Q: What does r2SCAN give for LaLu3Co2Sn5 in Cm?
A: The mean distance from Lu to its 10 nearest neighbours is 3.209 Å and the mean distance from La to its 10 nearest neighbours is 3.325 Å.

Q: What does HSE06 give for a neutral O vacancy (next to 2 Zr) in Ba3Zr2TiO9 in P-3m1 (30-atom cell, from the pure elements) (remark: doubtful: it includes the strain energy of another functional's geometry)?
A: The formation energy is 6.7 eV.

Task: estimate the r2SCAN result for Ni₆CoFe₂Mn in P2₁/m.
Answer: net magnetic moment 1.6 μB/atom

Q: What does PBEsol give for a film, in (100) orientation, of CoFeSrSi₂ (roughly 12 angstroms thick)?
A: The work function is 3.9 eV.

Task: estimate the r2SCAN result for the point defect Al_Pt in SnPt₃Ca₂ in R3̄m (1 out of 12).
Answer: density of states within about 0.4 eV of the Fermi level 0.435 states/eV per atom

Task: estimate the optPBE-vdW result for a Mn(0001) slab in R3̄m (9.9 Å thick film) (remark: doubtful: it includes the strain energy of another functional's geometry).
Answer: surface energy 2.7 J/m2

Task: estimate the r2SCAN+rVV10 result for the point defect Sc_Hf in HfTe₅ in Cmcm (1 out of 6) (remark: doubtful).
Answer: substitution energy -0.4 eV

Task: estimate the BLYP result for a film, in (010) orientation, of V₂Ti₃C₅ (about 8 Å thick, with chromium in place of the outermost titanium).
Answer: net magnetic moment 0.1 μB/atom

Task: estimate the TASK result for a Zr₅Te₄(001) slab in I4/m (7.6 Å thick film).
Answer: density of states within about 0.2 eV of the Fermi level 0.739 states/eV per atom

Q: What does r2SCAN give for the point defect V_Ga× (site 2 of 3) in Ga₃BN₂As₂ in Cm (32-atom supercell) (remark: doubtful: the result may have an error that comes from the set-up or the analysis)?
A: The mean outward shift of the defect site's first shell of neighbours is 0.325 Å.

Q: What does LDA give for the point defect Oᵢ× in InAgGeO₄ in I4̄ (pure-element reservoirs, 28-atom supercell) (remark: doubtful: it includes the strain energy of another functional's geometry)?
A: The formation energy is 0.3 eV.

Task: estimate the MACE-MPA-0 (machine-learned potential) result for the (11-20) surface of RbLuO2 in P63/mmc (8.5 Å film).
Answer: surface energy 0.9 J/m2

Task: estimate the LDA result for the (110) surface of SrV3O8 in C2/m (14.0 Å film).
Answer: net magnetic moment 0.1 μB/atom

Task: estimate the BLYP+D3(BJ) result for a Cs₂NH₅(010) slab in Cm (8.8 Å thick film).
Answer: surface energy 0.2 J/m2

Q: What does r2SCAN give for the point defect Asᵢ× in Cu₆CaAs₂ in P4/mmm (pure-element reservoirs, 36-atom supercell)?
A: The formation energy is 1.2 eV.

Task: estimate the LDA result for Ga₂Au₄Ag₄Sb in C2/m (remark: doubtful: the k-mesh, or the interpolation on it, may be too coarse).
Answer: density of states within about 0.4 eV of the Fermi level 0.289 states/eV per atom

Q: What does BEEF-vdW give for a (001) film of GeTe2 (about 12 Å thick)?
A: The ionization energy is 5.3 eV.

Task: estimate the r2SCAN result for an AlMn₂Mo(110) slab in P4/mmm (8.3 Å thick film) (remark: doubtful).
Answer: net magnetic moment 1.4 μB/atom

Q: What does r2SCAN give for Mg₅CaSe₆ in P31m?
A: The formation energy is -1.6 eV/atom.

Task: estimate the AM05 result for the point defect Sb_S (site 1 of 2) in AlGaS₃ in R32 (1 out of 24).
Answer: net spin moment of the cell 0.985 μB and largest spin moment on one atom 0.205 μB

Task: estimate the r2SCAN+D3(BJ) result for a Rb₄OBr₂(100) slab in I4/mmm (13.5 Å thick film) (remark: doubtful: it includes the strain energy of another functional's geometry).
Answer: surface energy 0.2 J/m2

Q: What does r2SCANh give for the point defect C_N in MnN₄H₈Cl₂ in C2/m (1 out of 12)?
A: The calculated widest gap near the Fermi level is 2.271 eV, the calculated gap between filled and empty levels is 2.271 eV, the net spin moment of the cell is 14 μB and the largest spin moment on one atom is 4.496 μB.

Task: estimate the r2SCAN+rVV10 result for the point defect Bi_Pb in rock-salt PbS (1 out of 16).
Answer: reflectance at 589 nm 44.05 %, refractive index at 589 nm 4.720, extinction coefficient at 589 nm 1.013, refractive index at 193 nm 0.783 and extinction coefficient at 193 nm 1.684

Task: estimate the MACE-MPA-0+D3(BJ) (machine-learned potential) result for K2LiScCl6 in I4/m.
Answer: lowest optical phonon at the zone centre (negative if imaginary) 32.24 cm⁻¹

Task: estimate the HSE06 result for Zn₆AgPt₅ in Cmmm (remark: doubtful: it includes the strain energy of another functional's geometry).
Answer: formation energy -0.6 eV/atom

Q: What does HSE12s+SOC give for a MoNbO₄(100) slab in I4̄m2 (6.0 Å thick film) (remark: doubtful: it includes the strain energy of another functional's geometry)?
A: The surface energy is 1.2 J/m2.

Q: What does r2SCAN+rVV10 give for an ordered W₀.₅Mo₀.₅Al(110) slab in P4mm (6.8 Å thick film)?
A: The work function is 4.7 eV.

Task: estimate the PET-OMat-S (machine-learned potential) result for an YbNi(010) slab in Pnma (7.8 Å thick film).
Answer: surface energy 1.3 J/m2

Task: estimate the HISS result for ZnAg₁₄Au in Amm2.
Answer: density of states within about 0.4 eV of the Fermi level 0.207 states/eV per atom

Task: estimate the rev-vdW-DF2 result for the (100) surface of Sc2S2Se in Immm (14.9 Å film).
Answer: electron affinity 4.2 eV

Task: estimate the OFR2 result for the point defect V_N× (next to 4 Hf and 2 Mg) in Hf₃MgN₄ in Pm3̄m (32-atom supercell).
Answer: density of states within about 0.4 eV of the Fermi level 0.188 states/eV per atom

Task: estimate the optB86b-vdW result for Sb substituting for Si in Hf5Si3 in P63/mcm (1 in 12).
Answer: density of states within about 0.4 eV of the Fermi level 0.523 states/eV per atom